BaAu7Ge2 [Cmmm] was studied in r2SCAN, where its imaginary part of the interband dielectric function at 0.5 eV equals 38, its imaginary part of the interband dielectric function at 0.75 eV equals 36, its imaginary part of the interband dielectric function at 1 eV equals 32, its imaginary part of the interband dielectric function at 1.25 eV equals 25, its imaginary part of the interband dielectric function at 1.5 eV equals 22 and its imaginary part of the interband dielectric function at 2 eV equals 11.

Within r2SCAN, Zn3In2O6 [P1] is found to have a mean Bader atomic volume of zinc of 10.5 Å3, a mean Bader atomic volume of indium of 12.7 Å3 and a mean Bader atomic volume of oxygen of 13.6 Å3.

YCo2CP [Cmcm] was studied in r2SCAN, where its Y 4d PDOS at E_F (states/eV/Y atom) equals 0.42, its Co 3d PDOS at E_F (states/eV/Co atom) equals 0.82, its C 2p PDOS at E_F (states/eV/C atom) equals 0.34 and its P 3p PDOS at E_F (states/eV/P atom) equals 0.18.

MnFe4Ga [P-1] was studied in r2SCAN (remark: metallic, and in good metals electrons carry most of the heat), where its B/G ratio equals 2.02, its longitudinal elastic wave velocity (v_l) equals 5.39 km s⁻¹, its shear wave velocity equals 2.94 km s⁻¹, its v_m equals 3.28 km s⁻¹, its θ_Debye equals 421 K and its glass limit of κ_lat equals 1.2 W/m-K.

NaCuThS3 [Cmcm] was studied in r²SCAN shifted to the HSE06 gap, where its refractive index in the long-wavelength limit equals 2.38, its ε_∞ equals 5.68, its n(589 nm) equals 2.53, its long-wavelength Δn equals 0.207, its double refraction for 589 nm light equals 0.251 and its Abbe number equals 12.

Within r2SCAN, La2BiCuS5 [Pnma] is found to have an effective electron mass in the b direction of 0.82 m₀, an effective electron mass in the c direction of 3.4 m₀ and an effective electron mass in the a direction of 3.6 m₀.

Sr2Au4InSn3 [P-4m2] was studied in r2SCAN, where its hyperbolic spectral bandwidth Δ(ħω) equals 0.00 eV and its average imaginary part of the interband relative permittivity (800–2500 nm) equals 25.

Within r2SCAN, Ti6VTe2 [P-62m] is found to have a m(V) of 0.87 μ_B.